Simulation summary

When a (10-10)-oriented surface of wurtzite magnesium telluride (16.0 Å film) is calculated with DFT-LDA, the electron affinity (EA) is 3.9 eV.
When a (001)-oriented surface of monoclinic hafnium titanate (space group C2/m) (13.0 Å film) is calculated with DFT (PBE), the electron affinity (EA) is 5.3 eV.
When the (010) surface of monoclinic HfO2 (space group P21/c) (7.8 Å film) is calculated with HSE06@PBE, the electron affinity (EA) is 1.6 eV. As measured, HfO2 (phase not stated) has an electron affinity of 2.7 eV.
We ran r2SCAN meta-GGA on a (010)-oriented surface of orthorhombic calcium fluoride (space group Pmc21) (16.7 Å film) and found that its electron affinity (EA) is 1.8 eV.
We ran DFT-LDA on a (11-20)-oriented surface of trigonal Zn2SeTe (space group P3m1) (4.1 Å film) and found that its electron affinity (EA) is 3.1 eV.
When a (010)-oriented surface of orthorhombic BaSrZn2O2S2 (space group Amm2) (5.8 Å film) is calculated with DFT (PBE), the electron affinity (EA) is 2.1 eV.
We ran PBE+D3(BJ) on a free-standing 2D crystal of rhombohedral AsSbI6 (space group R3) (1 layer) and found that its electron affinity (EA) is 3.9 eV.
We ran DFT-LDA on a (010)-oriented surface of monoclinic Al4AsSb3 (space group Cm) (8.6 Å film) and found that its electron affinity (EA) is 4.3 eV.